MgPt4Sb4Y3 in P-43m was studied in PBEsol, where its polycrystalline longitudinal sound velocity equals 4.223 km s⁻¹, its transverse acoustic velocity vT in polycrystalline form equals 2.225 km s⁻¹ and its ΘD (elastic) equals 261.6 K.
Zn6TiO8 in Fm-3m was studied in rigid-ion Morse (force field), where its polycrystalline longitudinal sound velocity equals 6.548 km s⁻¹, its transverse acoustic velocity vT in polycrystalline form equals 3.740 km s⁻¹ and its ΘD (elastic) equals 576.4 K.
Within PBEsol, V5Au in Cmmm is found to have a polycrystalline longitudinal sound velocity of 5.745 km s⁻¹, a transverse acoustic velocity vT in polycrystalline form of 2.877 km s⁻¹ and a ΘD (elastic) of 403.1 K.
Within PET-MAD-S 1.6 (machine-learned potential), Cl6Cs2KRh in Fm-3m is found to have a polycrystalline longitudinal sound velocity of 3.311 km s⁻¹, a transverse acoustic velocity vT in polycrystalline form of 1.901 km s⁻¹ and a ΘD (elastic) of 202.2 K.
Within r2SCAN, Ag3CuMg4Sb4 in P-43m is found to have a polycrystalline longitudinal sound velocity of 4.116 km s⁻¹, a transverse acoustic velocity vT in polycrystalline form of 2.089 km s⁻¹ and a ΘD (elastic) of 248.2 K.
Na6OSI2 in Fm-3m was studied in MACE-MPA-0 (machine-learned potential), where its polycrystalline longitudinal sound velocity equals 3.809 km s⁻¹, its transverse acoustic velocity vT in polycrystalline form equals 2.272 km s⁻¹ and its ΘD (elastic) equals 256.4 K.
Ca3OZn in Pm-3m was studied in SevenNet-0 (machine-learned potential), where its polycrystalline longitudinal sound velocity equals 5.573 km s⁻¹, its transverse acoustic velocity vT in polycrystalline form equals 3.065 km s⁻¹ and its ΘD (elastic) equals 359.2 K.
Within PBEsol, Sc4PAsBiSb in P2/m is found to have a polycrystalline longitudinal sound velocity of 4.853 km s⁻¹, a transverse acoustic velocity vT in polycrystalline form of 2.663 km s⁻¹ and a ΘD (elastic) of 316.0 K.